Q: What does RPBE give for TiCu in P-6m2 (remark: without LO-TO splitting)?
A: The highest-frequency Γ mode without LO–TO splitting is 239 cm-1.

Task: estimate the PBEsol result for Ge4Ni3Pd in Pm (under 10 GPa pressure).
Answer: atomic volume 13.0 A^3/atom

Task: estimate the PET-OMat-S (machine-learned potential) result for PdSi4Ti2Zr in Pm (remark: without LO-TO splitting).
Answer: highest-frequency Γ mode without LO–TO splitting 423 cm-1

Q: What does PBE+D3 give for Ge5N8Si in F-43m?
A: The hole eff. mass (directional harmonic avg.) is 0.714 m₀.

Task: estimate the LDA result for LaNaO6Sn2 in Fm-3m (under 2.5 GPa pressure) (remark: doubtful).
Answer: hole eff. mass (directional harmonic avg.) 1.129 m₀

Task: estimate the MACE-MPA-0 (machine-learned potential) result for CdMnTe2 in I-42d (remark: not the ground state).
Answer: energy difference ΔE with respect to the Pmn21 phase -6.66 meV/atom

Task: estimate the PBEsol result for B2 ErZn in Pm-3m (-2% uniaxial deformation along [110]).
Answer: atomic volume 21.3 A^3/atom

Q: What does PET-OMat-S (machine-learned potential) give for an ultrathin sheet of NiO (in-plane εxx = εyy = -1%)?
A: The E_strain is 3.471 meV/atom and the average in-plane stress (tensile positive) is -1.483 N/m.

Task: estimate the PBEsol result for AuCuSn2 in P3m1 (-1.2% biaxial strain in the (0001) plane).
Answer: atomic volume 20.0 A^3/atom

Task: estimate the GW (G0W0@PBEsol) result for CdHgMgTe3 in P3m1.
Answer: theoretical Eg 0.81 eV

Q: What does PBEsol give for AlGa5N6 in P3m1 (-0.5% uniaxial deformation along [11-20])?
A: The average electron effective mass is 0.20 m₀.

Q: What does MEAM (force field) give for Fe3Mn in P4/mmm (biaxially strained by +2% in the (100) plane)?
A: The E_strain is 6.149 meV/atom and the avg. in-plane stress (+ = tension) is 4.131 GPa.

Q: What does rVV10 give for Sn2WMoS8 in Pmm2?
A: The mean density of states in a window of roughly ±0.4 eV centred on EF is 0.373 states/eV per atom.

Q: What does GFN1-xTB (tight binding) give for In2AsP in P-4m2?
A: The softest optical mode frequency at q = 0 (negative if unstable) is 33.37 cm-1.

Q: What does PBE give for Ge2SiN4 in P21/m (+1.5% biaxial strain in the (001) plane)?
A: The maximum first-shell Ge–neighbour separation r_max is 1.880 angstrom and the strain component in the direction normal to (001) is -1.100 %.

Q: What does vdW-DF-C09 give for rock-salt PSn in Fm-3m?
A: The atomic volume is 21.6 A^3/atom.